[DFT-HSE06] GaN, Si–Cd defect pair (Si_{Ga}–Cd_{Ga}), charge +1, spin 1/2, about C1 symmetry, nucleus: Ga with 4 N at 1.93 to 1.95 Å, 1.95 Å from the atom with the most spin, the lower in isotropic coupling's size of 2 such (remark: the isotropic part lacks core polarization): ⁶⁹Ga principal hyperfine coupling constant (smallest in magnitude) = -82.5 MHz, gallium-69 hyperfine parameter along the principal axis of second-strongest coupling = -85.5 MHz, gallium-69 hyperfine parameter along the principal axis of strongest coupling = -87.0 MHz